HSE06@PBE predicts that ordered Mg₀.₅Cd₀.₅Se (P3m1) has a computed band gap of 2.1 eV.
DFT-r2SCAN predicts that Li2MgMn3O8 (R-3m) (-2.4% uniaxial strain along [0001]) has a computed band gap of 1.9 eV.
DFT-r2SCAN predicts that NiPt₂CoFe₄ (Cm) ((001) biaxial strain, ε = -2.25%) has a computed band gap of 0.0 eV.
HSE06@PBE predicts that BaSrZr2O6 (Amm2) (-1.5% biaxial strain in the (001) plane) has a computed band gap of 5.2 eV.
optB86b-vdW gives BaHg (Pm-3m) (+2% biaxial strain in the (001) plane) a computed band gap of 0.0 eV. In the lab, unstrained BaHg (CsCl type, Pm-3m) shows a band gap of 0 eV (a metal, no gap).
PBE+U gives Ta₃SbO₁₀ (Pmm2) a computed band gap of 1.1 eV.
rSCAN predicts that TiPbO₃ (P4mm) ((100) biaxial strain, ε = +1.2%) has a computed band gap of 1.9 eV.
revPBE+D3(BJ) gives ordered Ge₀.₅Si₀.₅O₂ (P6₃) ((0001) biaxial strain, ε = -3%) a computed band gap of 4.4 eV.